DFT results

At the r2SCAN level, Ti3Ag4C2 (No. 164) shows a bulk modulus B0 of 128 GPa.